Computed values

Compound; Symmetry; Theory; Result
NbO2; I41/amd, tetragonal; r²SCAN; "states at the Fermi level per eV per atom of its element (Nb 4d) 0.55; states at the Fermi level per eV per atom of its element (O 2p) 0.073"
Y4BiTeSe2; P2/m, monoclinic; r2SCAN+rVV10; "absorption of a small sphere in water (400 to 700 nm) 19 μm²/μm³; absorption of a small sphere in water (700 to 1350 nm) 12 μm²/μm³"
Mg2ZrRh4Ge; P4/mmm, tetragonal; r²SCAN; formation energy -0.8 eV per atom
CuTaTe2; P21/m, monoclinic; HSE06; calculated band gap 0.0 eV
Sc4Bi2SbSe; P2/m; r2SCAN+rVV10; "electrons per atom (filled shells, Sc 3d) 1.8; band centre from the Fermi level (filled shells, Sc 3d) -2.66 eV; electrons per atom (filled shells, Bi 6s) 1.7; band centre from the Fermi level (filled shells, Bi 6s) -11.41 eV; electrons per atom (filled shells, Bi 6p) 4.0; band centre from the Fermi level (filled shells, Bi 6p) -2.82 eV"
Ba5Cu2Ga; I4/mcm, tetragonal; r²SCAN; site moments (Ga) -0.08 μB
Na2BiAtO6; P21/c; r²SCAN; "electrons per atom (filled shells, O 2p) 5.0; band centre from the valence band top (filled shells, O 2p) -2.45 eV"
CaScSi2; Amm2, orthorhombic; r²SCAN; "elastic constant (C44) 49.7 GPa; elastic constant (C55) 43.3 GPa; elastic constant (C66) 77.1 GPa"
AuSb; P63/mmc; r²SCAN; "plasma frequency 7.91 eV; rms Fermi velocity 11.7 ×10⁵ m/s; resistivity times mean free path 9.63 ×10⁻¹⁶ Ω m²; lowest plasma frequency 7.71 eV; highest plasma frequency 8.28 eV; resistivity times mean free path along best axis 8.68 ×10⁻¹⁶ Ω m²"
KAcCoO4; P21/m, monoclinic; r2SCAN+U shifted to the HSE06 gap; "refractive index at 589 nm (at 4° from c) 1.85; refractive index at 589 nm (at 4° from b) 1.86; refractive index at 589 nm (perpendicular to the bc plane) 1.98"
rock-salt CsH; Fm-3m, cubic; r2SCAN+rVV10; "electrons per atom (filled shells, Cs 5p) 6.0; band centre from the valence band top (filled shells, Cs 5p) -8.45 eV; electrons per atom (filled shells, H 1s) 1.6; band centre from the valence band top (filled shells, H 1s) -0.69 eV"
FrCoTiOF5; Imma, orthorhombic; r2SCAN+U shifted to the HSE06 gap; "refractive index at long wavelengths 1.71; electronic permittivity 2.93; refractive index at 589 nm 1.75; birefringence at long wavelengths 0.245; birefringence at 589 nm 0.295; Abbe number 24"